Simulation summary

transition-state theory on optB88-vdW//r2SCAN+rVV10 predicts that the reaction [C4H6O2]H* + RuO4 → [C4H6O2]ORuO2(OH)* at a full inhibitor layer of butanoic acid (bound by nPrCOOH → C4H7O2* + ½ H2; 5.6 per nm²) on bare TiN(100) (1.78 nm² cell, gas at 10 Pa) (remark: not checked against measurements; an unconfirmed saddle; each molecule is taken to wait as the bound ion; the adsorbed precursor is ionized, so this holds only at about one per cell; the product can fall back, so it assumes a further step that takes 1 s; with estimated vibrations) has a log10 of the net rate per site in s⁻¹, ignoring competing reactions (150 °C) of -6.4, a log10 of the net rate per site in s⁻¹, ignoring competing reactions (250 °C) of -4.7 and a log10 of the net rate per site in s⁻¹, ignoring competing reactions (350 °C) of -6.0.